Calculations on trigonal ZnHgMg₂Te₄(112̄0) (P3m1) (9.0 Å thick layer) with HSE06 yield an ionization potential of 5.94 eV.